Simulation summary

## (101)-oriented alpha-cristobalite SiO$_2$ with a silanol number of 4.9 OH/nm2 (all single silanols), reaction O-Sn(iPr)(NMe2)2* + NH3 → O-Sn(iPr)(NH2)(NMe2)* + HNMe2 (co-reactant's ligand exchange; following O-H* + Sn(iPr)(NMe2)3 → O-Sn(iPr)(NMe2)2* + HNMe2; the grafted Sn is bonded to one O of the surface), 1.63 nm² cell
rev-vdW-DF2//r²SCAN+rVV10 results
remark: not checked against measurements
binding energy of the reactant to the surface (negative if bound): -0.63 eV
ΔE from infinitely separated reactants to infinitely separated products: 0.24 eV
net energy change from isolated reactants to isolated products at the most favorable site examined: -0.06 eV
net energy change for adsorption plus surface reaction, starting from separated reactants and excluding product desorption: -0.25 eV
volatile by-product desorption energy: 0.49 eV